We ran HSE06 on Si on B's site next to Si on B's site in h-BN [P63/mmc] (at the measured lattice, charge +1, spin 1/2, about C1 symmetry, nucleus: N with 1 B at 1.43 Å and 2 Si at 1.65 to 1.71 Å, 1.71 Å from the atom with the most spin) and found that its ¹⁴N A-tensor eigenvalue of smallest magnitude is 16.0 MHz, its ¹⁴N HFC principal value A_ii (second largest in magnitude) is 16.4 MHz, its largest-magnitude principal value of the ¹⁴N hyperfine tensor is 28.3 MHz and its core-polarization correction to the ¹⁴N Fermi-contact hyperfine coupling is -3.53 MHz.
We ran HSE06 on a nearest-neighbor O_N–Ti_Al pair in wurtzite AlN (charge +1, spin 1/2, about Cs symmetry, nucleus: N with 3 Al at 1.88 to 1.89 Å and 1 Ti at 2.07 Å, 2.07 Å from the atom with the most spin) and found that its ¹⁴N A-tensor eigenvalue of smallest magnitude is -0.07 MHz, its ¹⁴N HFC principal value A_ii (second largest in magnitude) is -4.44 MHz, its largest-magnitude principal value of the ¹⁴N hyperfine tensor is -4.74 MHz and its core-polarization correction to the ¹⁴N Fermi-contact hyperfine coupling is -0.49 MHz.